compound	case	functional	remark	binding energy Eb of the aluminum 2p3/2 level with respect to the vacuum level of the surface without adsorbates (calibrated to one measured line) [eV]
bare a-Al2O3	Al atom (in C2H6Al; bonded to 2 C, and to 2 O of the surface) of reacted AlMe2Cl (split into C2H6Al (on Al and O) and Cl (on Al)), surface coverage 0.90 nm⁻²	r2SCAN ΔSCF on r2SCAN+rVV10 geometries	its lab check passed, but had no case like this; one small patch, and a learned potential made the glass; its calibration, in a metal, may not carry over; other products may be lower	80.02